Calculated properties

When beta-BeO2H2 (gap: G0W0) is calculated with the Bethe-Salpeter equation (on r2SCAN's bands), the E_b^BSE (lowest singlet exciton) is 1.086 eV, the first bright exciton energy above S_1 is 413 meV, the energy of the first non-dark singlet exciton relative to the lowest singlet is 413 meV, the first bright exciton's total oscillator strength is 1.70 per nm³, the oscillator strength f of the lowest-energy bright exciton, maximized over light polarization is 5.1 per nm³ and the exciton singlet–triplet splitting is 147.7 meV. We ran the Bethe-Salpeter equation (on r2SCAN's bands) on CsInTeCl6 (F-43m) and found that its E_b^BSE (lowest singlet exciton) is 0.596 eV, its first bright exciton energy above S_1 is 0.000 meV, its first bright exciton's total oscillator strength is 1.60 per nm³ and its exciton singlet–triplet splitting is 967.2 meV. When GeS2 (Pmc21) (gap: HSE06) is calculated with the Bethe-Salpeter equation (on r2SCAN's bands), the E_b^BSE (lowest singlet exciton) is 0.181 eV, the first bright exciton energy above S_1 is 94 meV, the energy of the first non-dark singlet exciton relative to the lowest singlet is 69 meV and the exciton singlet–triplet splitting is 47.8 meV. When PNO4 (P21/c) (gap: G0W0) is calculated with the Bethe-Salpeter equation (on r2SCAN's bands), the E_b^BSE (lowest singlet exciton) is 2.166 eV, the first bright exciton energy above S_1 is 0.000 meV, the energy of the first non-dark singlet exciton relative to the lowest singlet is 0.000 meV, the first bright exciton's total oscillator strength is 0.10 per nm³, the oscillator strength f of the lowest-energy bright exciton, maximized over light polarization is 0.3 per nm³ and the exciton singlet–triplet splitting is 496.5 meV. When Na2O (Fm-3m) is calculated with the Bethe-Salpeter equation (on r2SCAN's bands), the E_b^BSE (lowest singlet exciton) is 0.637 eV, the first bright exciton energy above S_1 is 0.000 meV, the first bright exciton's total oscillator strength is 3.64 per nm³, the oscillator strength f of the lowest-energy bright exciton, maximized over light polarization is 3.6 per nm³ and the exciton singlet–triplet splitting is 97.5 meV. We ran the Bethe-Salpeter equation (on r2SCAN's bands) on TiClF3 (I4mm) and found that its E_b^BSE (lowest singlet exciton) is 2.091 eV, its first bright exciton energy above S_1 is 1093 meV, its first bright exciton's total oscillator strength is 0.24 per nm³, its oscillator strength f of the lowest-energy bright exciton, maximized over light polarization is 0.4 per nm³ and its exciton singlet–triplet splitting is 143.2 meV. We ran the Bethe-Salpeter equation (on r2SCAN's bands) on rock-salt CaO (Fm-3m) and found that its E_b^BSE (lowest singlet exciton) is 0.586 eV, its first bright exciton energy above S_1 is 9 meV, its energy of the first non-dark singlet exciton relative to the lowest singlet is 9 meV, its first bright exciton's total oscillator strength is 7.84 per nm³, its oscillator strength f of the lowest-energy bright exciton, maximized over light polarization is 7.8 per nm³ and its exciton singlet–triplet splitting is 50.5 meV. When CoNaCs2Cl6 (Fm-3m) is calculated with the Bethe-Salpeter equation (on r2SCAN's bands), the E_b^BSE (lowest singlet exciton) is 2.395 eV, the first bright exciton energy above S_1 is 1730 meV, the first bright exciton's total oscillator strength is 0.18 per nm³ and the exciton singlet–triplet splitting is 617.8 meV. When SnP2S6 (R3) is calculated with the Bethe-Salpeter equation (on r2SCAN's bands), the E_b^BSE (lowest singlet exciton) is 0.346 eV. We ran the Bethe-Salpeter equation (on r2SCAN's bands) on Hg2SnCl6 (C2/m) and found that its E_b^BSE (lowest singlet exciton) is 0.540 eV, its first bright exciton energy above S_1 is 0.000 meV, its energy of the first non-dark singlet exciton relative to the lowest singlet is 0.000 meV, its first bright exciton's total oscillator strength is 4.07 per nm³, its oscillator strength f of the lowest-energy bright exciton, maximized over light polarization is 12.2 per nm³ and its exciton singlet–triplet splitting is 436.5 meV. We ran the Bethe-Salpeter equation (on r2SCAN's bands) on Na2AsS2Cl (Pc) and found that its E_b^BSE (lowest singlet exciton) is 0.459 eV, its first bright exciton energy above S_1 is 0.000 meV, its first bright exciton's total oscillator strength is 0.32 per nm³, its oscillator strength f of the lowest-energy bright exciton, maximized over light polarization is 1.0 per nm³ and its exciton singlet–triplet splitting is 198.7 meV. When Ti2BaNa2N4 (I41/acd) (gap: HSE06) is calculated with the Bethe-Salpeter equation (on r2SCAN's bands), the E_b^BSE (lowest singlet exciton) is 0.560 eV, the energy of the first non-dark singlet exciton relative to the lowest singlet is 144 meV and the exciton singlet–triplet splitting is 41.1 meV. When PdK2H8F12 (P-1) is calculated with the Bethe-Salpeter equation (on r2SCAN's bands), the E_b^BSE (lowest singlet exciton) is 4.979 eV, the energy of the first non-dark singlet exciton relative to the lowest singlet is 4123 meV and the exciton singlet–triplet splitting is 791.0 meV. We ran the Bethe-Salpeter equation (on r2SCAN's bands) on ScAgCs2Cl6 (Fm-3m) and found that its E_b^BSE (lowest singlet exciton) is 0.991 eV, its first bright exciton energy above S_1 is 40 meV, its first bright exciton's total oscillator strength is 0.71 per nm³ and its exciton singlet–triplet splitting is 211.8 meV. We ran the Bethe-Salpeter equation (on r2SCAN's bands) on Be2LiNaF6 (C2/c) (gap: G0W0) and found that its E_b^BSE (lowest singlet exciton) is 1.916 eV, its first bright exciton energy above S_1 is 0.000 meV, its energy of the first non-dark singlet exciton relative to the lowest singlet is 0.000 meV, its first bright exciton's total oscillator strength is 1.55 per nm³, its oscillator strength f of the lowest-energy bright exciton, maximized over light polarization is 4.7 per nm³ and its exciton singlet–triplet splitting is 188.1 meV. When KAsS2 (C2/c) is calculated with the Bethe-Salpeter equation (on r2SCAN's bands), the E_b^BSE (lowest singlet exciton) is 0.552 eV and the exciton singlet–triplet splitting is 224.3 meV. When Y(NH2)3 (P63/m) is calculated with the Bethe-Salpeter equation (on r2SCAN's bands), the E_b^BSE (lowest singlet exciton) is 1.021 eV, the first bright exciton energy above S_1 is 0.000 meV, the energy of the first non-dark singlet exciton relative to the lowest singlet is 0.000 meV, the first bright exciton's total oscillator strength is 2.32 per nm³, the oscillator strength f of the lowest-energy bright exciton, maximized over light polarization is 7.0 per nm³ and the exciton singlet–triplet splitting is 121.2 meV. We ran the Bethe-Salpeter equation (on r2SCAN's bands) on Sn2OF2 (C2/m) (gap: G0W0) and found that its E_b^BSE (lowest singlet exciton) is 0.352 eV, its first bright exciton energy above S_1 is 0.000 meV, its first bright exciton's total oscillator strength is 2.24 per nm³, its oscillator strength f of the lowest-energy bright exciton, maximized over light polarization is 6.7 per nm³ and its exciton singlet–triplet splitting is 426.3 meV. When SrLuReH6 (F-43m) (gap: HSE06) is calculated with the Bethe-Salpeter equation (on r2SCAN's bands), the E_b^BSE (lowest singlet exciton) is 0.294 eV, the first bright exciton energy above S_1 is 3 meV, the energy of the first non-dark singlet exciton relative to the lowest singlet is 3 meV, the first bright exciton's total oscillator strength is 1.66 per nm³, the oscillator strength f of the lowest-energy bright exciton, maximized over light polarization is 1.7 per nm³ and the exciton singlet–triplet splitting is 45.4 meV. We ran the Bethe-Salpeter equation (on r2SCAN's bands) on CsIO3 (I-43m) and found that its E_b^BSE (lowest singlet exciton) is 0.556 eV, its first bright exciton energy above S_1 is 0.000 meV, its energy of the first non-dark singlet exciton relative to the lowest singlet is 0.000 meV, its first bright exciton's total oscillator strength is 2.30 per nm³, its oscillator strength f of the lowest-energy bright exciton, maximized over light polarization is 2.3 per nm³ and its exciton singlet–triplet splitting is 533.9 meV. When VAlO4 (P2/c) is calculated with the Bethe-Salpeter equation (on r2SCAN's bands), the E_b^BSE (lowest singlet exciton) is 0.426 eV, the first bright exciton energy above S_1 is 0.000 meV, the first bright exciton's total oscillator strength is 1.65 per nm³ and the exciton singlet–triplet splitting is 172.6 meV. When Ge2AsSeCl3 (Pm) is calculated with the Bethe-Salpeter equation (on r2SCAN's bands), the E_b^BSE (lowest singlet exciton) is 0.632 eV, the first bright exciton energy above S_1 is 300 meV and the exciton singlet–triplet splitting is 359.2 meV. We ran the Bethe-Salpeter equation (on r2SCAN's bands) on CaH4P2O8 (P-1) (gap: G0W0) and found that its E_b^BSE (lowest singlet exciton) is 1.087 eV, its energy of the first non-dark singlet exciton relative to the lowest singlet is 0.000 meV and its exciton singlet–triplet splitting is 135.0 meV. When SnBrF3 (Cmc21) is calculated with the Bethe-Salpeter equation (on r2SCAN's bands), the E_b^BSE (lowest singlet exciton) is 0.884 eV, the energy of the first non-dark singlet exciton relative to the lowest singlet is 0.000 meV and the exciton singlet–triplet splitting is 254.9 meV.